formula & space group & case & functional & result \\
\hline
orthorhombic Ni$_3$Co$_2$IrSi$_6$ & Pmm2, No. 25 & neutral Ni vacancy (site 1 of 3), 48-site supercell & r²SCAN+rVV10 & density of states within about 0.4 eV of the Fermi energy 0.257 states/eV per atom; spin polarization near the Fermi level -20.90 %; net spin magnetic moment per cell 4.537 μB; largest single-site spin moment (m$_{max}$) 0.737 μB \\
TaVCuPtPd12 & Immm & - & DFT (r2SCAN) & density of states within about 0.4 eV of the Fermi energy 0.809 states/eV per atom; formation energy referenced to the I4/mmm phases of V$_2$CuPtPd$_{12}$ and Ta$_2$CuPtPd$_{12}$ 1.560 meV per atom \\
orthorhombic Al$_2$RhRu$_3$Ti$_2$ & Pmm2, No. 25 & neutral Ru vacancy (next to 2 Al and 6 Ti), 32-site supercell & r²SCAN-L & density of states within about 0.4 eV of the Fermi energy 0.407 states/eV per atom \\
TiNiSb & F-43m & Pb substituting for Sb, 1 in 8 & hybrid DFT (HSE06) & density of states within about 0.4 eV of the Fermi energy 0.624 states/eV per atom \\